At the HSE level, half-Heusler NbIrGe shows a lattice constant a of 5.963 Å, a density of 11.21 g/cm³ and a mean distance to the nearest neighbour of 2.582 Å. According to r²SCAN, Cs2RbRhO6 (space group Fm-3m) has a lattice constant a of 9.151 Å, a density of 4.769 g/cm³, a mean distance to the nearest neighbour of 2.222 Å, a shortest distance from Rb to its first shell of neighbours of 2.722 Å and a longest distance from Rb to its first shell of neighbours of 2.722 Å. At the r²SCAN level, LuNbSe4 (space group C2/c) (-0.5% biaxial strain in the (001) plane) shows a lattice constant a of 8.035 Å, a lattice constant b of 13.95 Å, a lattice constant c of 6.417 Å, a density of 6.709 g/cm³, a mean distance to the nearest neighbour of 2.570 Å and a shortest distance from Se to its first shell of neighbours of 2.439 Å. At the r²SCAN level, YLuCr2O8 (space group I-4m2) (NSP calculation) shows a lattice constant a of 7.069 Å, a lattice constant c of 6.223 Å, a density of 5.296 g/cm³ and a mean distance to the nearest neighbour of 1.798 Å. At the r²SCAN level, ZrSnSe2S2 (space group P-4) (P = 4.5 GPa) shows a lattice constant a of 5.362 Å, a lattice constant c of 10.79 Å, a density of 4.625 g/cm³, a mean distance to the nearest neighbour of 2.446 Å, a shortest distance from Se to its first shell of neighbours of 2.519 Å and a longest distance from Se to its first shell of neighbours of 2.519 Å. At the r²SCAN level, Nb3WO6 (space group R3) shows a lattice constant a of 4.860 Å, a lattice constant c of 16.60 Å, a density of 8.197 g/cm³ and a mean distance to the nearest neighbour of 2.097 Å. According to r²SCAN, TiAlO3 (space group Pnma) has a lattice constant a of 5.193 Å, a lattice constant b of 7.103 Å, a lattice constant c of 4.854 Å, a density of 4.557 g/cm³ and a mean distance to the nearest neighbour of 1.913 Å. According to GGA-PBEsol, Co3GeSi (space group Cmcm) (-0.8% biaxial strain in the (001) plane) has a lattice constant a of 2.775 Å, a lattice constant b of 11.53 Å, a lattice constant c of 7.258 Å, a density of 7.939 g/cm³, a mean distance to the nearest neighbour of 2.289 Å and a shortest distance from Si to its first shell of neighbours of 2.256 Å. At the r²SCAN level, MAX-phase Ta2GaC shows a lattice constant a of 3.108 Å, a lattice constant c of 13.58 Å, a density of 12.97 g/cm³, a mean distance to the nearest neighbour of 2.336 Å, a shortest distance from C to its first shell of neighbours of 2.179 Å and a longest distance from C to its first shell of neighbours of 2.179 Å. In experiments on it, a = 3.1, c = 13.57 Å (MAX phase) and the density is 13.05 g/cm³ (theoretical density from lattice parameters). According to r²SCAN, TiPt5P (space group P4/mmm) (+1% (001) biaxial strain) has a lattice constant a of 3.976 Å, a lattice constant c of 6.805 Å, a density of 16.28 g/cm³, a mean distance to the nearest neighbour of 2.554 Å, a shortest distance from Ti to its first shell of neighbours of 2.786 Å and a longest distance from Ti to its first shell of neighbours of 2.811 Å. According to r²SCAN, KAu2P (space group I-42d) (+1.5% (001) biaxial strain) has a lattice constant a of 5.880 Å, a lattice constant c of 14.41 Å, a density of 6.185 g/cm³, a mean distance to the nearest neighbour of 2.652 Å, a shortest distance from K to its first shell of neighbours of 3.612 Å and a longest distance from K to its first shell of neighbours of 4.158 Å. According to r²SCAN, CrHfF6 (space group I4/mmm) (ferromagnetically ordered) has a lattice constant a of 5.660 Å, a lattice constant c of 8.517 Å, a density of 4.193 g/cm³ and a mean distance to the nearest neighbour of 1.988 Å.